Calculated properties

SOGGA run on CaIrFeGe2(1 0 0) surface (space group I-4m2), thickness t = 8.1 Å finished: net magnetic moment μ = 0.41 μB/atom
evGW0@PBEsol run on Bi2S2Te (space group R3m), free-standing 2D crystal, 1L nanosheet finished: calculated energy gap = 1.76 eV
PBEsol run on AuIn3SnSb (space group Pmm2) finished: DOS within ~0.4 eV of E_F = 0.502 states/eV per atom
LDA run on Mo2VSe5Te (space group Cm), free-standing 2D crystal, 2 monolayers finished: net magnetic moment μ = 0.08 μB/atom
PBEsol run on CsKNiCl5 (space group Imm2) finished: effective mass of electrons = 1.64 m_0
PET-MAD-S 1.6 (machine-learned potential) run on GaAlNAs (space group Pmn21) finished: average volume per atom = 15.5 Å³ per atom
PBEsol run on Cd7HgS7Se (space group Cm), Ga substituting for Cd (site 4 of 5), 1 in 14 finished: substitution energy = 0.63 eV
HSE06 run on HgP2(11-20) surface (space group Cm), thickness t = 6.7 Å finished: calculated energy gap = 0.00 eV
MS0 run on AgAuCuSn(1 0 0) surface (space group P21/m), thickness t = 10.2 Å finished: calculated energy gap = 0.00 eV
PBEsol run on Cm3CdO4 (space group R-3m), neutral Cd vacancy, pure-element reservoirs, 32-atom supercell finished: formation energy E_f = -2.26 eV
TM run on TaMnIr2 (space group P4/mmm), substitutional Pb on the Ta site, 1 out of 8 finished: DOS within ~0.4 eV of E_F = 0.701 states/eV per atom, DOS spin polarization near E_F = -31.25 %, total spin magnetic moment of the cell = 16.96 μB, max. atomic spin moment m_s = 2.507 μB
HISS run on Ni5Al (space group P-62m) finished: DOS within ~0.2 eV of E_F = 0.341 states/eV per atom, DOS spin polarization near E_F = -27.20 %, max. atomic spin moment m_s = 0.839 μB
HSE06 run on Pt5Au(1 1 0) surface (space group P4/mmm), thickness t = 7.9 Å finished: DOS within ~0.2 eV of E_F = 0.849 states/eV per atom
HSE06 run on TaAlSi, (0001) surface slab, thickness of about 11 Å, with substitution of the outermost Al by Ga finished: work function Φ = 3.91 eV
HSE06 run on CsAuClF2(0 1 0) surface (space group C2/m), thickness t = 9.8 Å finished: ionization energy = 6.98 eV
LDA run on CdHgZnS3 (space group Pmm2) finished: calculated widest band gap in the vicinity of the Fermi level = 0.390 eV, calculated energy of the lowest unoccupied state relative to the highest occupied state = 0.390 eV